Computed values

According to r2SCAN+rVV10, the band of the torsion of CH3 bonded to three Ru (one mode per cell) at the reacting site after the step NMe2* → NMe* + CH3* (earlier: NMe2 is adsorbed alone) on adsorbate-free Ru(0001) (simulation cell of 1.0 nm²) (remark: such values missed their lab check in r2SCAN+rVV10; the product may have lower forms) has a ν̃_harm of 489 cm-1 and a harmonic freq. (deuterated, H → D) of 348 cm-1.

According to r2SCAN+rVV10, a C atom (in C7H11HfN; bonded to H, 2 C and Hf; one of 5 alike) of the adsorbed product of the step O-H* + O-Hf(C5H5)(NMe2)2* → (O)2Hf(C5H5)(NMe2)* + HNMe2 (earlier: HfCp(NMe2)3 binds at O-H and loses NMe2 as HNMe2) on surface-hydroxylated m-HfO2(001) (7.6 OH_br/nm²) (adsorbate coverage of 0.95 per nm²) (remark: the product may have lower forms) has a bond distance R(C–H) of 1.08 Å, a shortest C–C bond of 1.41 Å, a longest C–C bond of 1.42 Å, a bond distance R(C–Hf) of 2.57 Å and a vertical position with respect to the top non-H surface atom prior to adsorption of 3.5 Å.

According to TASK, Zn on Hf's site near the interface of amorphous HfO2 on amorphous InGa3Zn2O8 (2.5 Å into the amorphous HfO2 from interface 2, at a site bonded to 6 O) (remark: one site in one model; shallow levels aren't counted; includes a wider rearrangement of the stack) has a lowest-formation-energy charge state with the Fermi level at the valence band edge of amorphous InGa3Zn2O8 of 3 e and a most stable charge state when EF lies at the CBM of a-InGa3Zn2O8 of -2 e.

According to r2SCAN, antipolar Pbca-Hf0.5Zr0.5O2 with 6.25% of the host cations replaced by aluminum and 3.12% by tungsten (zero pressure, one Zr15Hf14Al2WO64 SQS) (remark: not checked against measurements) has a shortest pseudocubic lattice parameter of 4.996 Å, an intermediate-length cell edge in the pseudocubic setting of 5.062 Å and a largest pseudocubic lattice parameter of 5.219 Å.

At the LAK on r2SCAN geometries level, a Zn atom (bonded to 4 O; 3.62 Å from the defect) at two interstitial H from a split H2 (charge 0; as one H on metal and a hydroxyl; the metals nearest to either H are Zn at 1.6 Å, In at 2.7 Å, In at 2.8 Å, Zn at 2.8 Å and In at 3.1 Å) in amorphous multicomponent oxide with In, Ga and Zn cations in a mole ratio of 2:1:2 (remark: such values missed their lab check; a learned potential made the glass) shows a ⁶⁷Zn quadrupole coupling C_Q (eQV_zz/h) of -20.3 MHz.

At the r2SCAN on HSE06 geometries level, Zr on Al's site next to interstitial N in wurtzite AlN [P63mc] (charge +1, spin 1/2, about C1 symmetry, nucleus: Al with 4 N at 1.86 to 1.91 Å, 2.42 Å from the atom with the most spin) shows an aluminum-27 nuclear quadrupole coupling eQV_zz/h of 11.3 MHz and a net unpaired spin inside the atomic Voronoi polyhedron of 0.021 electrons.

According to PBEsol on HSE06 geometries, a pair made of oxygen replacing arsenic and a gallium antisite on the arsenic site in cubic gallium arsenide (0 charge state, S = 1/2, symmetry close to C1) has a total spin population on the As atoms of 0.43 electrons, a total spin population on the Ga atoms of 0.56 electrons and a total spin population on the O atoms of 0.00 electrons.

According to ωB97M-V//r2SCAN+rVV10, the ligand transfer F* + SiCl4 → Cl* + SiFCl3, which hands Cl to a top Al atom (originally bonded to 3 O and 3 F; already with 2 Cl in place of as many F) on fluorinated α-Al2O3(0001), with 15.3 F per nm² (1.37 nm² cell) (remark: not checked against measurements; a surface atom is also pulled from its site; the product has a lower form) has an overall reaction energy, separated reactants to separated products of 2.08 eV and a desorption energy of the product molecule of 0.86 eV.

According to PBEsol, an Nb cluster (n = 6) deposited on α-cristobalite SiO2(101) with 4.9 Q³ (single) silanols per nm² (lowest-energy isomer identified, without surface reaction) (remark: the same calculation in r2SCAN+rVV10 missed its lab check; may include a change of the surface itself; rests on an intact structure that is metastable against reacting with the surface) has a single-atom removal energy, referenced to an isolated adatom on the surface of 5.06 eV.

According to HSE06 on r2SCAN+rVV10 geometries, anatase-type TiO2 with C occupying 1 of the Ti sites in 16 formula units (fully relaxed) (remark: the same calculation in r2SCAN+rVV10 missed its lab check; these methods wrongly put other TiO2 phases below rutile) has an energy difference ΔE relative to the rutile structure of -58.9 meV per formula unit.

According to LAK with a full core hole on r2SCAN geometries, an O atom (neighbours Zn at 2.04 Å (which has 4 O), Ga at 2.06 Å (5 O), In at 2.08 Å (6 O), Zn at 2.13 Å (5 O)) in amorphous multicomponent oxide with In, Ga and Zn cations in a mole ratio of 2:1:3 (quenched structure 6, no defects, broadening of 1 eV, energy axis shifted so the ZnO peak matches experiment) (remark: not checked against measurements; a learned potential made the glass) has an O K-edge XAS peak cross-section (1st of 2 peaks) of 0.96 Mb and an O K-edge XAS peak cross-section (peak 2 of 2) of 0.92 Mb.

According to r2SCAN+rVV10, the reaction Y-O + HBr → Y-Br + H-O of one molecule with one Y-O bond in Y2O3 (amorphous) (at a typical 2.2 Å Y–O bond (attacked Y with CN = 6 to O, leaving O bound to 4 Y, angles 104°, 106° and 134° to the bond), final state) (remark: a learned potential made the glass; other bonds change too; the molecule falls apart with no barrier; the attacked bond doesn't fully break) has a leaving-group distance d(Y–O_lg) at the attacked Y of 2.29 Å, a distance from the molecule-derived Br to the attacked Y site of 3.25 Å, a distance d(Br–H) between the molecule's Br and the H being transferred of 2.30 Å and a distance between the leaving O and the transferred H of 0.98 Å.